{"formula": "MgGaBi2 intermetallic", "sg": "P4/mmm", "xc": "r²SCAN+rVV10", "interband contribution to ε_2 at 0.5 eV": 79, "interband contribution to ε_2 at 0.75 eV": 39, "interband contribution to ε_2 at 1 eV": 23, "interband contribution to ε_2 at 1.25 eV": 21, "interband contribution to ε_2 at 1.5 eV": 26, "interband contribution to ε_2 at 2 eV": 20}
{"formula": "Ba4AuSn", "sg": "C2/c", "xc": "r2SCAN", "spontaneous magnetization [T]": 0.011}
{"formula": "yttrium cobalt silicide Y3CoSi2", "sg": "Pnma", "xc": "r2SCAN", "average volume per atom [A^3/atom]": 21.9}
{"formula": "FePt3 intermetallic", "sg": "Cmmm", "xc": "r2SCAN", "remark": "metallic, and in good metals electrons carry most of the heat", "B/G": 2.67, "compressional wave velocity [km s⁻¹]": 4.51, "sound velocity v_T (shear mode) [km s⁻¹]": 2.25, "Debye velocity [km s⁻¹]": 2.53, "Debye temperature T_D [K]": 307, "κ_L,min [W/mK]": 0.83}